At the r²SCAN+rVV10 level, a small electron polaron in Hg2PBrCl [C2/m, No. 12] (remark: no self-trapped carrier was found) shows a trapping energy of 0.00 eV. At the r²SCAN level, a cubic perovskite CsCdF3(210) slab (F (out of CdF2) termination above Cs (out of CsF) and CdF2, from the bulk band edges) shows an electron affinity of 2.98 eV.